DFT results

According to band alignment (HSE06, as a correction to r2SCAN+rVV10), ordered Mg$_{0.8}$Cd$_{0.2}$Te(001) in I$\bar{4}$m2 (against: water) has a band-edge margin for hydrogen production at pH 7 with the HSE06 hybrid functional of 1.09 eV, a HSE06 driving force for water oxidation at pH 7 of 0.69 eV and a HSE06 limiting driving force for water splitting at pH 7 on the most stable surface of 0.69 eV.
At the band alignment (HSE06, as a correction to r2SCAN+rVV10) level, the (10-2) surface of SbAs3Se6 in P21/m (remark: about 0.4 eV less on a face of like energy) shows a band-edge margin for hydrogen production at pH 7 with the HSE06 hybrid functional of -0.07 eV.
According to band alignment (HSE06, as a correction to r2SCAN+rVV10), Cu$_2$Si$_2$S$_5$(100) in Cmc2$_1$ (against: water) has a band-edge margin for hydrogen production at pH 7 with the HSE06 hybrid functional of 0.88 eV, a HSE06 driving force for water oxidation at pH 7 of 0.56 eV and a HSE06 limiting driving force for water splitting at pH 7 on the most stable surface of 0.56 eV.
At the band alignment (HSE06, as a correction to r2SCAN+U+rVV10) level, Li$_2$Ni$_4$O$_5$(0001) in P$\bar{3}$m1 (against: water) shows a band-edge margin for hydrogen production at pH 7 with the HSE06 hybrid functional of 5.41 eV, a HSE06 driving force for water oxidation at pH 7 of -1.82 eV and a limiting driving force for water splitting at pH 7 (HSE06) of -1.82 eV.
At the band alignment (HSE06, as a correction to r2SCAN+rVV10) level, chalcopyrite lithium indium selenide(110) in I$\bar{4}$2d (against: water) shows a band-edge margin for hydrogen production at pH 7 with the HSE06 hybrid functional of 0.14 eV, a HSE06 driving force for water oxidation at pH 7 of 1.34 eV and a HSE06 limiting driving force for water splitting at pH 7 on the most stable surface of 0.14 eV.
At the band alignment (HSE06, as a correction to r2SCAN+rVV10) level, LiCu$_2$TaS$_4$(001) in P$\bar{4}$2m (against: water) shows a band-edge margin for hydrogen production at pH 7 with the HSE06 hybrid functional of 2.44 eV, a HSE06 driving force for water oxidation at pH 7 of -0.80 eV and a HSE06 limiting driving force for water splitting at pH 7 on the most stable surface of -0.80 eV.
According to band alignment (HSE06, as a correction to r2SCAN+rVV10), the (100) surface of SnNb2O6 in C2/c (against: water) has a band-edge margin for hydrogen production at pH 7 with the HSE06 hybrid functional of 1.00 eV, a HSE06 driving force for water oxidation at pH 7 of 0.22 eV and a HSE06 limiting driving force for water splitting at pH 7 on the most stable surface of 0.22 eV.
At the band alignment (HSE06, as a correction to r2SCAN+rVV10) level, the (010) surface of AlSi7C7N in Pmn21 (remark: from the mean of two faces 0.3 eV apart; about 0.3 eV more on a face of like energy) shows a band-edge margin for hydrogen production at pH 7 with the HSE06 hybrid functional of 1.27 eV.
At the band alignment (HSE06, as a correction to r2SCAN+rVV10) level, ordered Mg$_{0.8}$Cd$_{0.2}$S(101) in C2/m (against: water) shows a band-edge margin for hydrogen production at pH 7 with the HSE06 hybrid functional of 1.34 eV, a HSE06 driving force for water oxidation at pH 7 of 0.45 eV and a HSE06 limiting driving force for water splitting at pH 7 on the most stable surface of 0.45 eV.
According to band alignment (HSE06, as a correction to r2SCAN+rVV10), the (110) surface of LiCu2B3S6 in I-42d (against: water) has a band-edge margin for hydrogen production at pH 7 with the HSE06 hybrid functional of 0.93 eV, a HSE06 driving force for water oxidation at pH 7 of 0.65 eV and a HSE06 limiting driving force for water splitting at pH 7 on the most stable surface of 0.65 eV.
According to band alignment (HSE06, as a correction to r2SCAN+rVV10), ZrTiFeNiSb$_2$(102) in I2$_1$2$_1$2$_1$ (against: water) has a band-edge margin for hydrogen production at pH 7 with the HSE06 hybrid functional of 0.60 eV, a HSE06 driving force for water oxidation at pH 7 of -0.85 eV and a limiting driving force for water splitting at pH 7 (HSE06) of -0.85 eV.
At the band alignment (HSE06, as a correction to r2SCAN+rVV10) level, BaSrGaSbO$_6$(100) in F$\bar{4}$3m (against: water) (remark: from the mean of two faces 2.4 eV apart; about 1.9 eV less on a face of like energy) shows a band-edge margin for hydrogen production at pH 7 with the HSE06 hybrid functional of 0.84 eV.